NbSi2 on AlAs(001) | r2SCAN with HSE06 band edges (remark: this method failed a lab check: a barrier's change between two contacts on one III–V crystal; this method failed a lab check: a barrier's change between two nitrides or other such compounds on Si or Ge) | φ<sub>Bn</sub>: 0.869 eV | φ<sub>Bp</sub>: 1.12 eV
Ti/CdS(10-10) interface | r2SCAN with HSE06 band edges (remark: this method failed a lab check: a barrier's change between two contacts on one III–V crystal; this method failed a lab check: a barrier's change between two nitrides or other such compounds on Si or Ge) | φ<sub>Bn</sub>: 0.0803 eV | φ<sub>Bp</sub>: 2.08 eV; vs expt.: Ti on CdS: Schottky barrier for electrons 0.84 eV (300 K, n-type, highest reported value)
FePt(101) (P4/mmm) on top of SrAl<sub>4</sub>O<sub>7</sub>(100) (C2/c) | r2SCAN+rVV10 with HSE06 band edges (remark: this method failed a lab check: a barrier's change between two metals on one substrate) | φ<sub>Bn</sub>: 2.11 eV | φ<sub>Bp</sub>: 3.48 eV
single-layer WS<sub>2</sub> supported on Cr(110) | r2SCAN+rVV10 with HSE06 band edges (remark: this method failed a lab check: a barrier's change between two contacts, against spectra) | φ<sub>Bn</sub>: 0.838 eV | φ<sub>Bp</sub>: 1.23 eV
Fm-3m LaH2(111) on P-1 In4Sn3O12(001) | r2SCAN+rVV10 with HSE06 band edges (remark: this method failed a lab check: a barrier's change between two metals on one substrate) | φ<sub>Bn</sub>: -0.874 eV | φ<sub>Bp</sub>: 3.65 eV
LaZn(110) (Pm-3m) on top of RuSi(110) (P2<sub>1</sub>3) | r2SCAN+rVV10 with HSE06 band edges (remark: this method failed a lab check: a barrier's change between two metals on one substrate) | φ<sub>Bn</sub>: 0.444 eV | φ<sub>Bp</sub>: 0.252 eV
TiTc(111) (Pm-3m) on top of Ag<sub>3</sub>PS<sub>4</sub>(010) (Pmn2<sub>1</sub>) | r2SCAN+rVV10 with HSE06 band edges (remark: this method failed a lab check: a barrier's change between two metals on one substrate) | φ<sub>Bn</sub>: 1.58 eV | φ<sub>Bp</sub>: 0.713 eV
Pd<sub>3</sub>Sn(100) (Pm-3m) on top of InGaSb<sub>2</sub>(001) (P-4m2) [zincblende (100)] | r2SCAN+rVV10 with HSE06 band edges (remark: this method failed a lab check: a barrier's change between two metals on one substrate) | φ<sub>Bn</sub>: 0.113 eV | φ<sub>Bp</sub>: -0.000934 eV